At the r2SCAN level, a neutral vacant Bi site (Va_Bi) in tetragonal Y5Bi4S [I4/m, tetragonal] (30-atom cell) shows an average outward relaxation of the first-neighbor shell around the defect of -0.007 Å and a maximum host-atom displacement of 0.184 Å.